Computed values

SrAl2Sn2 (I4/mmm) was studied in r2SCAN meta-GGA, where its unscreened intraband plasma energy equals 3.57 eV, its minimum unscreened plasma energy over polarizations equals 3.48 eV, its energy of the lowest plasmon mode equals 12.55 eV, its absorptance averaged over the solar spectrum in the opaque limit equals 47 %, its luminous transmittance of a 10 nm thick film equals 13 % and its bandwidth of hyperbolic dispersion equals 0.00 eV.
Cs2CrCl6 (P63mc) was studied in r²SCAN+U+rVV10, where its magnetic moment equals 0.22 μ_B/atom.